Computed values

Q: What does LDA+U give for CaMgZn<sub>4</sub>As<sub>4</sub> (space group P2/m, monoclinic) (ε<sub>biax</sub> = -3.6% in the (001) plane)?
A: The strain energy E<sub>s</sub> is 24.14 meV per atom and the ⟨σ<sub>∥</sub>⟩ (tension positive) is -5.832 GPa.